When TiV3In2 in Amm2 is calculated with AM05 (remark: doubtful: it includes the strain energy of another functional's geometry), the mixing enthalpy with respect to I4/mmm V2In and I4/mmm Ti2In is 44.73 meV/atom.
We ran r2SCAN+D4 on the (11-20) surface of SrZnBiH in P3m1 (13.5 Å film) and found that its E_vac − E_CBM is 2.85 eV.
We ran rVV10 on a two-dimensional structure of ordered PtS0.5Se1.5 in Pm (2L) and found that its calculated direct band gap is 0.683 eV.
When V2Ta3C5 in R-3m is calculated with HSE06 hybrid DFT, the average DOS within approximately ±0.4 eV of the Fermi level is 0.335 states/eV per atom.